Computed values

[B3LYP-D4/C-PCM] TS3 (aqueous In–N cleavage by HF₂⁻, In(OH)₂(H₂O)-NHIn(OH)₂(H₂O) cluster model of InN), 3 further explicit waters, etchant at 1 mol/L, a path on which the metal first binds the new group; at this point: In-N breaks: indium–nitrogen separation along the bond to the leaving group = 3.044 angstrom, absolute value of the imaginary frequency = 137 cm⁻¹
[PBEsol + Boltzmann transport with a constant mean free path] zirconium sulfocarbide MAX phase, r2SCAN-optimized geometry (remark: the same calculation in r2SCAN missed its lab check; so anisotropic that a polycrystal's value can lie far from the mean): 1/(e·abs(mean RH)) at 295 K = 0.330 ×10²² cm⁻³, 295 K Hall mobility per nm of MFP = 6.37 cm²/Vs
[transition-state theory on r2SCAN+rVV10] adsorbate-free c(4×4)β GaAs(001), reaction PH2C(CH3)3(g) → PHC(CH3)3* + H* (dissociative adsorption) at the two atoms of one dimer (bare As and bare As), middle dimer in its block, cell area 1.28 nm² (remark: this method missed its lab check on barriers): log10 of the rate constant in s⁻¹ from the adsorbed state at 400 °C = -1.1, log10 of the rate constant in s⁻¹ from the adsorbed state at 550 °C = 1.4, log10 of the rate constant in s⁻¹ from the adsorbed state at 700 °C = 3.2
[r2SCAN+rVV10] bare Ir(111), Ru atom (in C14H17Ru; bonded to 6 C, and to 3 Ir of the surface) of reacted Ru(EtCp)2 (split into C14H17Ru (on Ir) and H (on Ir)), coverage 0.98 per nm² (remark: other products may be lower): d_min(Ru–C) = 2.00 angstrom, Ru-C bond length (max) = 2.25 angstrom, distance from Ru to the nearest surface Ir atom = 2.51 angstrom, distance from Ru to the farthest surface Ir atom bonded to it = 3.24 angstrom, height h above the top non-H atom of the adsorbate-free slab = 2.1 angstrom
[transition-state theory on r2SCAN+rVV10] amorphous Si₃N₄ with 4.3 NH₂ and 4.3 NH per 100 Å² of surface, reaction N-H* + Ru(EtCp)(NC4H4) → N-Ru(EtCp)* + pyrrole (Ru(EtCp)(NC4H4) = (ethylcyclopentadienyl)(pyrrolyl)ruthenium) at a full inhibitor layer of acetylacetone (enol) (bound by Hacac + NH2* → C5H7O2* + NH3; 3.4 per nm²), supercell area 1.16 nm², p_gas = 10 Pa (remark: not checked against measurements; from a constrained structure, not a true saddle; its edge-sharing tetrahedra may be unusually reactive; one patch of a glass that a learned potential made; the slab has a lower form; with estimated vibrations): Arrhenius activation energy at 250 °C, relative to the adsorbed state = 5.81 eV, log10(ν / s⁻¹) of the reaction out of the adsorbed state at 250 °C = 12.2, log10 of the first-order rate constant for reaction of the adsorbed species, in s⁻¹, at 250 °C = -43.7, log10 γ (γ = reaction probability per collision) at 250 °C = -55.7
[r2SCAN-D4//ωB97X-D3(BJ)] gaseous SnBr3, name: tin tribromide (remark: not checked against measurements): vertical ionization potential = 9.01 eV, adiabatic ionization energy = 8.34 eV, vertical EA = 3.17 eV, adiabatic electron affinity Eea = 3.90 eV, vertical detachment energy of the anion = 4.19 eV
[PBE0-D3(BJ)//ωB97X-D3(BJ)] vapor-phase conversion of TaF₅ to Ta(N(CH₃)₂)F₄ by protonolysis with HN(CH₃)₂ (byproduct HF) (remark: the same calculation in ωB97M-V missed its lab check on activation energies; the saddle lies below the separated products): enthalpy of activation at 298 K (singlet pathway, from separated reactants) = 40.7 kJ mol⁻¹
[r2SCAN+rVV10] H-containing amorphous SiOCN (11 at.% H, simulated as Si₄₀O₄₀N₁₈C₁₀H₁₄), one HCl molecule, at one cell's bottleneck, in a ring of 9 Si, 2 C, 4 N and 3 O atoms, centred 1.8 Å from the nearest atom of the undisturbed glass, closest contact H to H 1.91 Å (remark: not checked against measurements; the glass is a bond-switching model; for the intact gas, which may also react with the glass): bottleneck energy of the easiest permeation path through the glass, relative to the permeant in vacuum = 1.06 eV, overall diffusion barrier along the optimal minimum-energy path (MEP) through the glass, referenced to the lowest-energy site = 1.62 eV, ZPE correction to the activation energy of permeation = 0.07 eV
[r²SCAN] non-crystalline In-Zn oxide of metal composition In:Zn = 1:5, O atom (bonded to 2 In and 2 Zn; 3.46 Å from the defect) at an O vacancy (charge 0; the missing O was bonded to 3 In; nearest metals In at 1.8 Å, In at 1.9 Å, In at 2.3 Å, Zn at 3.1 Å and Zn at 3.2 Å) (remark: such values missed their lab check; a learned potential made the glass): ¹⁷O quadrupole coupling constant (C_Q) = -2.59 MHz, η (EFG) = 0.44
[r2SCAN-D4/SMD//B3LYP-D4] conversion of H₃PO₄ and SiH₂(SiH₃)₂ to P(O)(OH)₂(OSiH(SiH₃)₂) and H₂ in aqueous medium, purely implicit solvation in pure water, undissociated molecules at 1 M (remark: checked against only a few measurements): ΔG_rxn at 25 °C = -40.1 kJ mol⁻¹
[r2SCAN + Boltzmann transport] CaCu5-type LaCu5 (P6/mmm) (remark: this method missed its lab check; the phonons aren't converged): a-axis electron mean free path at 295 K, ρλ/ρph = 4.13 nm, electron mean free path λ along c at 295 K, from the ρλ product and the phonon-limited resistivity = 4.43 nm, current-weighted average electronic mean free path in the a direction at 295 K = 5.02 nm, current-weighted electron MFP along c at 295 K = 4.95 nm
[HSE06] an O vacancy in amorphous In-Ga-Zn oxide (In:Ga:Zn = 3:1:1), mean over 6 sites with 2 In + 2 Zn around the O site, Fermi level at the conduction band minimum, against ½O2 (remark: a learned potential made the glass; not checked against measurements; some of its traps are shallow in r2SCAN, and may ionise in a larger cell): formation energy of the defect in the 0 charge state = 3.43 eV
[LAK on r2SCAN geometries] non-crystalline Ga-Zn oxide of metal composition Ga:Zn = 2:1, O atom (bonded to 3 Ga and 1 Zn; 3.72 Å from the defect) at interstitial H (charge -1; as a hydroxyl; nearest metals Zn at 2.6 Å, Zn at 2.6 Å, Zn at 2.6 Å, Zn at 2.7 Å and Zn at 2.7 Å) (remark: such values missed their lab check; a learned potential made the glass; metals trap two of the electrons, and in HSE06 such forms are almost never as stable as charge +1; includes a lasting rearrangement of the glass): ¹⁷O quadrupole coupling constant (C_Q) = -1.82 MHz
[r2SCAN+rVV10//rev-vdW-DF2] reaction Al(hfac)(CH3)2* → Al(hfac)(CH3)* + CH3* on Cu(111), hfac: hexafluoroacetylacetonate (remark: this method puts whole depositions too far uphill): reaction energy for separately adsorbed reactants and products = -0.43 eV
[HSE06 on r2SCAN+rVV10 geometries] vacuum-separated ZrO₂ (001) slab containing 6 cation layers and constructed from the monoclinic structure (space group P21/c), adsorbate density 2 HF/27 Å² on each face (remark: not checked against measurements; sensitive to the arrangement of H; the k-mesh can miss a band edge): ionisation potential averaged over the two faces = 8.22 eV, electron affinity referenced to the mean vacuum level of the two surfaces = 2.84 eV, computed band gap Eg (counting any surface states) = 5.37 eV
[PBEsol on rescaled r2SCAN geometries] Ta (Im-3m), free-standing 0.7 nm thick (110) film, 3 atomic layers, with 6.5 Cl atoms/nm² adsorbed in an ordered layer on the top face (remark: not checked against measurements): adsorption energy per Cl atom relative to ½ Cl₂ (negative = bound, no ZPE) = -3.29 eV
[PBEsol on r2SCAN geometries] dititanium nitride (P4₂/mnm, No. 136), vacancy-mediated molybdenum diffusion, Ti sublattice, paired with V_Ti, rich limits at the elemental references or the onset of spontaneous vacancy formation, other compounds not considered (remark: the same calculation in r2SCAN missed its lab check; diffusion in real samples may be far faster): Q with thermal equilibrium vacancies (Ti-rich limit) = 7.11 eV, Q with thermal equilibrium vacancies (N-rich limit) = 4.90 eV
[ωB97X-D3(BJ)] gaseous Si(O)H2⁺, doublet, cation of: dihydridooxosilicon (remark: the ion is at best metastable): ZPVE = 0.479 eV
[rev-vdW-DF2] H₂ adsorbed on (110)-oriented, Al/Ni-terminated NiAl after prior adsorption of 7.5 Al(CH₃) per nm², surface cell area 0.94 nm²: H–H bond length in the adsorbate = 0.75 angstrom
[ωB97M-V//ωB97X-D3(BJ)] the gas-phase dissociation SiMe2(NEt2)⁺ → SiMe2⁺ + NEt2 (remark: not checked against measurements): energy change on dissociation at 0 K = 5.29 eV
[r2SCAN+rVV10] freestanding HfO₂ membrane with (112) faces and 3 cation layers, derived from the tetragonal P42/nmc polymorph, clean slab with symmetry constraints, indexed to a 3.6 × 3.6 × 5.2 Å bulk cell (remark: not checked against measurements; keeps its phase only while its symmetry is held; the k-mesh can miss a band edge): depth of the bulk conduction band minimum below the mean vacuum level of the two faces = 1.44 eV
[HSE06 (relaxed in HSE06)] Cl_i in a-In-Ga-Zn-O (In:Ga:Zn = 1:2:1), where at charge -1 it settles as chloride, Cl forming a 2.28 Å bond to Ga and a 2.57 Å bond to In, Fermi level at the bottom of the conduction band, ½Cl₂ as the reference state (remark: a learned potential made the glass; not checked against measurements; one site in one model; includes a lasting rearrangement of the glass): formation energy of the defect in the -1 charge state = -1.81 eV
[r2SCAN on HSE06 geometries] alpha-Al2O3 (R-3c), Cr on Al's site, charge 0, spin 3/2, about C3 symmetry, nucleus: O with 3 Al at 1.85 to 1.99 Å and 1 Cr at 1.99 Å, 1.99 Å from the atom with the most spin, mean of 3 alike: quadrupolar coupling constant χ of oxygen-17 = 2.35 MHz, net spin within the atom's Voronoi cell = 0.019 electrons
[r²SCAN] non-crystalline In-Ga oxide of metal composition In:Ga = 1:2, O atom (bonded to 1 In and 2 Ga; 2.86 Å from the defect) at interstitial H (charge +1; as a hydroxyl; nearest metals Ga at 2.5 Å, In at 2.6 Å, In at 2.6 Å, In at 2.9 Å and In at 2.9 Å) (remark: such values missed their lab check; a learned potential made the glass; includes a lasting rearrangement of the glass): ¹⁷O quadrupole coupling constant (C_Q) = 5.16 MHz, η (EFG) = 0.71
[r²SCAN] an extra H atom in amorphous WSi2, in one cell, at the most stable site, with nearby atoms W 1.74, Si 2.11, Si 2.39 Å away, without zero-point energy (remark: not checked against measurements; a learned potential made the glass): solution energy per atom at the most stable site relative to H₂ gas = 0.03 eV
[r²SCAN] amorphous InGaZnO4 of low density (5.24 g/cm³), In atom (bonded to 5 O at 2.07 to 2.36 Å), defect-free, quenched sample 5 (remark: such values missed their lab check, which had only other elements; a learned potential made the glass): ¹¹⁵In NMR quadrupolar coupling parameter C_Q = -155 MHz, η (EFG) = 0.31
[ωB97M-V//ωB97X-D3(BJ)] the gas-phase dissociation GaCpMe2 → GaCpMe + CH3 (remark: not checked against measurements): bond dissociation energy D_0 = 3.11 eV
[HSE06] Nb_Mo–H_ad complex in free-standing monolayer 2H-MoS₂ (remark: the same atoms are lower as another defect; such sites, shapes and spins missed their lab check): net magnetic moment from spin at q = +1 = 1 μB, d(Nb–S) to the nearest neighbour at q = +1 = 2.42 angstrom, Bader charge of Nb for the defect in charge state +1 = 1.69 e, d(H–S) to the nearest neighbour at q = +1 = 1.35 angstrom, height of the H atom above the outermost atomic plane (q = +1) = 1.27 angstrom, Bader charge of H for the defect in charge state +1 = 0.10 e
[r2SCAN on r2SCAN+rVV10 geometries] bare Mo(110), Ta atom (in Cl3Ta; bonded to 3 Cl, and to 4 Mo of the surface) of reacted TaCl5 (split into Cl3Ta (on Mo) and 2 × Cl (on Mo)), coverage 0.89 per nm² (remark: other products may be lower): atoms-in-molecules (AIM) charge on Ta in the ground state = 1.39 e, Ta Bader charge (core-hole state, incl. hole charge) = 0.86 e, increase in the adsorbate's Bader electron population with the core hole (an overestimate of the charge transfer) = 1.36
[PBEsol] hcp-Ru asymmetric 70° (10 6̄ 4̄ 1)/(8 6̄ 2̄ 9̄) grain boundary with C impurities, energetically lowest configuration sampled, 3.97 solute atoms per square nanometre (remark: not checked against measurements; the solute changed the boundary's structure): E_seg relative to the most stable site in bulk Ru, averaged per solute atom (negative if bound) = -1.60 eV
[transition-state theory on HSE06-D3(BJ)//r2SCAN+rVV10] OH-terminated amorphous SiO₂ (4.1 OH nm⁻²), reaction OH* + Hthd → thd* + H2O (Hthd = 2,2,6,6-tetramethyl-3,5-heptanedione (enol)), supercell area 1.45 nm², p_gas = 10 Pa (remark: r2SCAN+rVV10 missed its lab check on sticking probabilities; one patch of a glass that a learned potential made; the slab has a lower form): Arrhenius activation energy at 250 °C, relative to the adsorbed state = 1.29 eV, log10 of the first-order rate constant for reaction of the adsorbed species, in s⁻¹, at 250 °C = -0.5, lg(k_rev/s⁻¹), T = 250 °C = 6.0, log10 γ (γ = reaction probability per collision) at 250 °C = -7.2
[r2SCAN-D4/SMD//B3LYP-D4] aqueous cleavage of the Si-O bond of Si(CH2NH2)(OH)2-OSiH3 (a cluster model of a low-k film or a silane's monolayer) by water, microsolvated by 3 additional waters, in pure water, associative channel (remark: this method missed its lab check; the change with temperature is unreliable): log10 k (Eyring, per bond, k in s⁻¹, 80 °C, pure water) = 4.9, log10 k (Eyring, per bond, k in s⁻¹, 160 °C, pure water) = 6.2